PBE+D3 run on monoclinic In3Se2S [Cm], two-dimensional structure, 2 monolayers finished: theoretical lowest direct bandgap = 1.220 eV
PET-OMAD-S (machine-learned potential) run on orthorhombic Pt2GeSi [Pmma], (100) face, 9.9 Å slab finished: specific surface energy = 0.7 J/m^2
PBEsol run on orthorhombic Zr3HfN4 [Imm2], (100) face, 4.7 Å slab finished: specific surface energy = 2.8 J/m^2
r²SCAN run on cubic CsPbCl3 [Pm-3m] finished: theoretical energy gap = 2.5 eV
LDA run on cubic HgCd3Te4 [Pm-3m] finished: atomic volume = 26 A^3/atom
PW91 run on rhombohedral B6P [R-3m], neutral B monovacancy (next to 6 B), 28-atom host supercell, P-rich regime (remark: doubtful: it includes the strain energy of another functional's geometry) finished: ΔE_f = 4.6 eV
LDA run on rhombohedral GaAlIn2O6 [R3] finished: theoretical energy gap = 2.3 eV
r2SCAN+D3(BJ) run on trigonal W3NbS2Se6 [P3m1], substitutional Te on the Se site (site 1 of 6), on 1 of 18 sublattice sites finished: DOS near E_F (about ±0.4 eV) = 0.232 states/eV per atom
HSE06@PBE run on orthorhombic ZnGeN2, (100) face, 5.4 Å slab finished: theoretical energy gap = 2.8 eV; vs measured: bulk ZnGeN2 (orthorhombic, Pna21): band gap = 3.3 eV (direct)
HSE06 run on Ga2SeS, two-dimensional structure finished: ionization energy = 6.4 eV
LDA run on cubic In4P3Sb [P-43m] finished: Hill-averaged shear modulus G_H = 28.69 GPa, E_Hill = 74.63 GPa, elastic stiffness constant C11 = 88.23 GPa, elastic stiffness constant C12 = 49.46 GPa, elastic stiffness constant C44 = 37.32 GPa, Poisson's ratio (Voigt–Reuss–Hill average) = 0.301
PBE run on rhombohedral PdFe [R-3m] finished: lowest optical phonon frequency at Γ (imaginary shown as negative) = 111.2 cm⁻¹
MACE-MPA-0 (machine-learned potential) run on In4N2PSb [P1], neutral N vacancy (site 1 of 2), 32-atom cell, from the pure elements finished: ΔE_f = -0.7 eV
SevenNet-l3i5 (machine-learned potential) run on tetragonal Nb2Ti2CN3 [I4/mmm], substitutional P on the N site (next to 2 Nb and 4 Ti), on 1 of 12 sublattice sites finished: substitution energy = 2.0 eV
revPBE run on rhombohedral ZnCdSSe [R3m], neutral Zn monovacancy, supercell of 28 atoms (remark: doubtful: the moment doesn't fit the electron count, so bands are partly filled on this k-mesh) finished: net spin magnetic moment per cell = 0.692 μ_B, maximum site-projected spin moment = 0.125 μ_B
PBEsol run on NiPt [R-3m], (11-20) surface, 9.4 Å film finished: DOS near E_F (about ±0.2 eV) = 1.597 states/eV per atom, DOS spin polarization near E_F = -60.59 %, maximum site-projected spin moment = 0.887 μ_B
PBE run on θ-Al2O3 [C2/m], (100) face, 5.8 Å slab finished: ionization energy = 7.0 eV
r²SCAN run on hexagonal MoZrSe4 [P-6m2] (remark: doubtful) finished: DOS near E_F (about ±0.4 eV) = 0.184 states/eV per atom
PBE+D3(BJ) run on cubic Na2S, neutral Na monovacancy, 48-atom host supercell, S-rich regime (remark: doubtful: it includes the strain energy of another functional's geometry) finished: ΔE_f = 1.4 eV
rev-vdW-DF2 run on trigonal MoTaS3Se [P3m1], substitutional P on the S site (site 1 of 3), on 1 of 12 sublattice sites finished: cell parameter a = 3.278 Å, c-axis length = 12.45 Å, mean distance between the dopant and its 3 nearest neighbours = 2.442 Å, ΔV_atom/V_atom = 0.091 %
PBEsol run on rhombohedral AlGa4As5 [R3m], neutral Ga monovacancy (site 3 of 4), relative to the pure elements, supercell of 30 atoms finished: ΔE_f = 3.3 eV
r²SCAN run on chalcopyrite CdSiAs2, substitutional Cu on the Cd site, on 1 of 8 sublattice sites finished: theoretical max. energy gap near E_F = 1.091 eV, theoretical HOMO-LUMO energy gap ΔE_HL = 0.000 eV; vs measured: undoped CdSiAs2 (chalcopyrite, I-42d): band gap = 1.55 eV (298 K, direct)
HSE06@PBE run on monoclinic BiSbS3 [Cm], two-dimensional structure, 1L (remark: doubtful) finished: conduction band minimum below the vacuum level = 4.8 eV
PBE run on B1 RbH, neutral Rb monovacancy, 32-atom host supercell, H-rich regime (remark: doubtful: it includes the strain energy of another functional's geometry) finished: ΔE_f = 2.4 eV